Computed values

When a (010)-oriented monoclinic PtZr2Ge surface [P2_1/m, No. 11] (slab thickness = 7.8 Å) is calculated with GGA-PBEsol, the density of states within about 0.2 eV of the Fermi level is 0.781 states/eV per atom.
When a (110)-oriented tetragonal GaNiV surface [I4mm, No. 107] (slab thickness = 15.1 Å) is calculated with vdW-DF3-opt1, the density of states within about 0.2 eV of the Fermi level is 0.856 states/eV per atom.
We ran HSE on a film, in (001) orientation, of AlLa3Mg (~11 Å thick ({110} of the parent tetragonal lattice)) and found that its density of states within about 0.2 eV of the Fermi level is 0.718 states/eV per atom.
When a film, in (100) orientation, of Pd2BaSb2 (roughly 7 Å in thickness, outermost Pd sites occupied by Cu) is calculated with vdW-DF3-opt1 (remark: doubtful), the density of states within about 0.2 eV of the Fermi level is 0.500 states/eV per atom.
We ran GGA-PBEsol on the (11-20) surface of LaYSeS [R3m] (12.1 Å film) and found that its density of states within about 0.2 eV of the Fermi level is 0.485 states/eV per atom.
We ran r²SCAN+D3(BJ)-ATM on the (010) surface of Mg2ScSn3 [Cmmm] (21.4 Å film) and found that its density of states within about 0.2 eV of the Fermi level is 0.426 states/eV per atom.
When a (0001)-oriented trigonal AuPt2Te3 surface [P-3m1, No. 164] (slab thickness = 5.1 Å) is calculated with r²SCAN+SOC, the density of states within about 0.2 eV of the Fermi level is 0.322 states/eV per atom.
We ran GGA-PBEsol on a (11-20)-oriented trigonal BiIn2Ni2 surface [P3m1, No. 156] (slab thickness = 8.8 Å) and found that its density of states within about 0.2 eV of the Fermi level is 0.510 states/eV per atom.
We ran DFT-LDA on a sheet of TiSn2S2Se4 [C2/m] (1 layer) and found that its density of states within about 0.2 eV of the Fermi level is 0.206 states/eV per atom.
We ran HISS+SOC on trigonal TaWVC3 [P3m1, No. 156] and found that its density of states within about 0.2 eV of the Fermi level is 0.383 states/eV per atom.
When the (110) surface of Ag4CuAl3 [P2/m] (7.4 Å film) is calculated with DFT-LDA, the density of states within about 0.2 eV of the Fermi level is 0.347 states/eV per atom.
We ran r²SCAN+rVV10 on a (11-20)-oriented trigonal BiSnCuCo surface [P3m1, No. 156] (slab thickness = 4.1 Å) (remark: doubtful) and found that its density of states within about 0.2 eV of the Fermi level is 0.534 states/eV per atom.
We ran HSE on a (100)-oriented tetragonal NiCaSiGe2 surface [I4mm, No. 107] (slab thickness = 4.2 Å) and found that its density of states within about 0.2 eV of the Fermi level is 0.462 states/eV per atom.
We ran r²SCAN on a (100)-oriented tetragonal Cu4Co3 surface [I4mm, No. 107] (slab thickness = 3.7 Å) and found that its density of states within about 0.2 eV of the Fermi level is 0.646 states/eV per atom and its largest spin moment on one atom is 2.105 μB.
When a film, in (111) orientation, of Sn3Yb (roughly 11 Å in thickness, outermost Sn sites occupied by Ge) is calculated with GGA-PBEsol (remark: doubtful), the density of states within about 0.2 eV of the Fermi level is 0.509 states/eV per atom.
When a film, in (111) orientation, of Pt (thickness ≈ 9 Å) is calculated with GGA-PBEsol, the density of states within about 0.2 eV of the Fermi level is 1.873 states/eV per atom.